compound; symmetry; system; theory; remark; γ_surf [J/m²]
IrRh2CoAl4; R-3m; (10-10) surface, 4.8 Å film; MACE-MPA-0 (machine-learned potential); -; 2.2
P3Y2Zr (100) surface; I4/mmm, no. 139; 7.7 Å thick layer; r2SCAN+SOC; doubtful: it includes the strain energy of another functional's geometry; 1.5